According to PBEsol, RaPo(110) in Fm-3m (12.9 Å film) has an ionization potential of 3.71 eV.